Calculated properties

Task: estimate the PBE+D3(BJ) result for trigonal ordered CdS0.5Se0.5 (P3m1).
Answer: calculated bandgap 0.69 eV